{"compound": "Al5P2AsSb2(11-20) surface", "space_group": "R3m, no. 160", "system": "8.2 Å film", "method": "hybrid DFT (HSE06)", "IP [eV]": 5.51}
{"compound": "SnPdAg2F8(110) surface", "space_group": "P-1, no. 2", "system": "3.7 Å film", "method": "vdW-DF2", "IP [eV]": 6.97}
{"compound": "Cs2PbCl6 (cesium hexachloroplumbate(IV))", "space_group": "P-3m1, no. 164", "system": "(10-10) slab, 6.3 Å film", "method": "DFT (r2SCAN)", "IP [eV]": 6.61}
{"compound": "GaYN2(11-20) surface", "space_group": "P3m1, no. 156", "system": "3.5 Å film", "method": "DFT (r2SCAN)", "IP [eV]": 3.73}
{"compound": "ZnHgSe2(010) surface", "space_group": "Cm, no. 8", "system": "4.1 Å film", "method": "DFT (PBEsol)", "IP [eV]": 5.53}
{"compound": "Ba4PbAt4", "system": "(001) film, about 11 Å thick (on the ordered crystal's own axes)", "method": "hybrid DFT (HSE06)", "IP [eV]": 3.31}
{"compound": "NbSe2Cl2", "space_group": "P-1", "system": "sheet, 1 layer", "method": "rev-vdW-DF2", "IP [eV]": 5.43}
{"compound": "TiZr2GeO8(100) surface", "space_group": "Imm2, no. 44", "system": "9.9 Å film", "method": "DFT (r2SCAN)", "IP [eV]": 7.11}
{"compound": "Fr2VOF5", "space_group": "I4mm", "system": "(100) surface, 12.7 Å film", "method": "HISS+SOC", "IP [eV]": 9.46}
{"compound": "SiTe (silicon monotelluride)", "space_group": "Cmc2_1, no. 36", "system": "nanosheet, 1 layer", "method": "SCAN+rVV10", "IP [eV]": 4.60}
{"compound": "HgCd2O3(010) surface", "space_group": "Imm2, no. 44", "system": "21.7 Å film", "method": "DFT (LDA)", "IP [eV]": 5.96}
{"compound": "MnGa2O4 (manganese gallate)", "space_group": "C2/m, no. 12", "system": "(010) slab, 7.5 Å film", "method": "DFT (r2SCAN)", "remark": "not the ground state", "IP [eV]": 4.64}